First-principles data

PBEsol run on 4-atom Cu cluster on clean W2N(001) in the tetragonal β-Mo2N structure type, lowest-energy flat-lying configuration (remark: the surface is metastable, as it has a lower form) finished: smallest Cu-Cu separation within the cluster = 2.49 angstrom, d_min to surface N = 2.02 angstrom, cluster charge by Bader (QTAIM) partitioning = -0.77 e, sum of the Hirshfeld spin moments of the cluster atoms = 0.0 μ_B, cluster–support adhesion energy, E_adh (gas-phase cluster fixed in the adsorbed geometry as reference, positive for binding) = 11.68 eV
r2SCAN+rVV10 run on a 4-atom Cu cluster on bare MgO(100), lowest flat-lying form (remark: the flat form isn't level) finished: smallest Cu-Cu separation within the cluster = 2.31 angstrom, d_min to surface O = 1.95 angstrom, cluster charge by Bader (QTAIM) partitioning = -0.29 e, sum of the Hirshfeld spin moments of the cluster atoms = 0.0 μ_B, cluster–support adhesion energy, E_adh (gas-phase cluster fixed in the adsorbed geometry as reference, positive for binding) = 3.04 eV
PBEsol run on a 5-atom Cu cluster on bare TiN(111), ending in Ti, lowest flat-lying form (remark: the slab's magnetism may be an artefact) finished: smallest Cu-Cu separation within the cluster = 2.53 angstrom, d_min to surface Ti = 2.39 angstrom, cluster charge by Bader (QTAIM) partitioning = -2.74 e, sum of the Hirshfeld spin moments of the cluster atoms = 0.0 μ_B, cluster–support adhesion energy, E_adh (gas-phase cluster fixed in the adsorbed geometry as reference, positive for binding) = 11.95 eV
r2SCAN+rVV10 run on Cu_6/(2×1)-O/Mo(110) (θ_O = 0.5 ML, O at 3-fold hollow sites), lowest in energy among the heaped or upright isomers finished: smallest Cu-Cu separation within the cluster = 2.33 angstrom, d_min to surface O = 1.91 angstrom, cluster charge by Bader (QTAIM) partitioning = 0.54 e, sum of the Hirshfeld spin moments of the cluster atoms = 0.0 μ_B, cluster–support adhesion energy, E_adh (gas-phase cluster fixed in the adsorbed geometry as reference, positive for binding) = 8.31 eV
r2SCAN+rVV10 run on Cu2 cluster on Ir(111), lowest-energy flat-lying configuration finished: smallest Cu-Cu separation within the cluster = 2.55 angstrom, d_min to surface Ir = 2.47 angstrom, cluster charge by Bader (QTAIM) partitioning = 0.46 e, sum of the Hirshfeld spin moments of the cluster atoms = 0.0 μ_B, cluster–support adhesion energy, E_adh (gas-phase cluster fixed in the adsorbed geometry as reference, positive for binding) = 5.60 eV
r2SCAN+rVV10 run on adsorbed Cu cluster of 4 atoms on alpha-cristobalite SiO2 (101) having 4.9 Si-H sites per nm², lowest-energy flat-lying configuration finished: smallest Cu-Cu separation within the cluster = 2.25 angstrom, d_min to surface H = 1.57 angstrom, cluster charge by Bader (QTAIM) partitioning = 0.01 e, sum of the Hirshfeld spin moments of the cluster atoms = 0.0 μ_B, cluster–support adhesion energy, E_adh (gas-phase cluster fixed in the adsorbed geometry as reference, positive for binding) = 1.69 eV
r2SCAN+rVV10 run on a 6-atom Cu cluster on Si(100)-(2×1), with one H on each dimer atom, lowest heaped or upright form finished: smallest Cu-Cu separation within the cluster = 2.28 angstrom, d_min to surface H = 1.57 angstrom, cluster charge by Bader (QTAIM) partitioning = -0.23 e, sum of the Hirshfeld spin moments of the cluster atoms = 0.0 μ_B, cluster–support adhesion energy, E_adh (gas-phase cluster fixed in the adsorbed geometry as reference, positive for binding) = 4.97 eV
r2SCAN+rVV10 run on Cu4 cluster adsorbed on clean alpha-MoO3(010), lowest in energy among the heaped or upright isomers (remark: may include a change of the surface itself) finished: smallest Cu-Cu separation within the cluster = 2.32 angstrom, d_min to surface O = 1.81 angstrom, cluster charge by Bader (QTAIM) partitioning = 1.69 e, sum of the Hirshfeld spin moments of the cluster atoms = 0.0 μ_B, cluster–support adhesion energy, E_adh (gas-phase cluster fixed in the adsorbed geometry as reference, positive for binding) = 6.54 eV
PBEsol run on 5-atom Cu cluster on bare Ta-terminated θ-TaN(0001), lowest-energy flat-lying configuration finished: smallest Cu-Cu separation within the cluster = 2.56 angstrom, d_min to surface Ta = 2.45 angstrom, cluster charge by Bader (QTAIM) partitioning = -1.85 e, sum of the Hirshfeld spin moments of the cluster atoms = 0.0 μ_B, cluster–support adhesion energy, E_adh (gas-phase cluster fixed in the adsorbed geometry as reference, positive for binding) = 13.38 eV
PBEsol run on Cu4 cluster on Ti(0001), lowest in energy among the heaped or upright isomers (remark: the program warned about an electronic state; the slab's magnetism may be an artefact) finished: smallest Cu-Cu separation within the cluster = 2.39 angstrom, d_min to surface Ti = 2.49 angstrom, sum of the Hirshfeld spin moments of the cluster atoms = 0.0 μ_B, cluster–support adhesion energy, E_adh (gas-phase cluster fixed in the adsorbed geometry as reference, positive for binding) = 8.81 eV
r2SCAN+rVV10 run on supported Cu_3 cluster on bare GaAs(110), lowest in energy among the heaped or upright isomers (remark: an atom lies within the surface) finished: smallest Cu-Cu separation within the cluster = 2.43 angstrom, d_min to surface Ga = 2.37 angstrom, cluster charge by Bader (QTAIM) partitioning = 0.43 e, sum of the Hirshfeld spin moments of the cluster atoms = 0.1 μ_B, cluster–support adhesion energy, E_adh (gas-phase cluster fixed in the adsorbed geometry as reference, positive for binding) = 6.09 eV
r2SCAN+rVV10 run on supported Cu_4 cluster on bare NiAl(110), lowest-energy flat-lying configuration finished: smallest Cu-Cu separation within the cluster = 2.41 angstrom, d_min to surface Ni = 2.33 angstrom, cluster charge by Bader (QTAIM) partitioning = -1.22 e, sum of the Hirshfeld spin moments of the cluster atoms = 0.0 μ_B, cluster–support adhesion energy, E_adh (gas-phase cluster fixed in the adsorbed geometry as reference, positive for binding) = 8.74 eV